Computed values

FeVO4·H2O [P-1] by r2SCAN+U → C11 115 GPa, C12 47.8 GPa, C13 8.7 GPa, C22 161 GPa, C23 46.4 GPa, C33 135 GPa